Calculated properties

Within DFT (r2SCAN), an O atom (bonded to 1 Ga and 3 Zn; 3.16 Å from the defect) at an O vacancy holding one H (charge +1; as H on metal; the missing O was bonded to 3 In and 1 Zn; nearest metals Zn at 1.9 Å, In at 2.1 Å, In at 2.2 Å, In at 2.8 Å and Zn at 3.0 Å) in amorphous In-Ga-Zn oxide (In:Ga:Zn = 5:1:3) (remark: such values missed their lab check; a learned potential made the glass) is found to have a nuclear quadrupole coupling constant C_Q of ¹⁷O of 1.77 MHz and an electric-field-gradient (EFG) asymmetry η of 0.80. An O atom (bonded to 1 In and 2 Ga at 1.88 to 2.27 Å) in a-In-Ga-O (cation ratio In:Ga = 1:1) (defect-free, quenched sample 7) was studied in LAK on r²SCAN geometries (remark: such values missed their lab check; a learned potential made the glass), where its nuclear quadrupole coupling constant C_Q of ¹⁷O equals 6.29 MHz.